DFT results

Ta$_{3}$W$_{5}$ (space group #229); DFT (PBEsol); DOS near E$_{F}$ (about ±0.2 eV): 0.476 states/eV per atom; polycrystalline shear modulus in the Voigt-Reuss-Hill approximation: 109.9 GPa; Hill-averaged Young's modulus: 291.6 GPa; single-crystal elastic constant C11: 445.7 GPa; single-crystal elastic constant C12: 198.5 GPa; single-crystal elastic constant C44: 101.6 GPa
TaP (space group #109), -1.6% axial strain in the [110] direction; revTPSS; V/N: 15 Å³ per atom
ordered BaAgAs$_{0.5}$Sb$_{0.5}$ (space group #187); DFT (PBEsol) (remark: without LO-TO splitting); highest phonon wavenumber at q = 0 (without LO–TO splitting): 171 cm-1
IrPt$_{3}$ (space group #47); WC; DOS near E$_{F}$ (about ±0.2 eV): 1.591 states/eV per atom; mean Fermi velocity ⟨v$_{F}$⟩: 3.137 10⁵ m/s
YSc$_{3}$In$_{2}$N$_{6}$ (space group #156), (10$\bar{1}$0) in-plane biaxial strain of +3%; r2SCAN+D3(BJ)-ATM+SOC; V/N: 13 Å³ per atom
LaRu2GeSi (space group I4mm); vdW-DF3-opt2; V/N: 18 Å³ per atom
Rb$_{2}$KPdCl$_{5}$F (space group #8); SevenNet-l3i5 (machine-learned potential); formation energy from the elements: -1.5 eV/atom
ordered Ga$_{0.4}$Al$_{0.6}$As (space group #119); DFT (r2SCAN); V/N: 23 Å³ per atom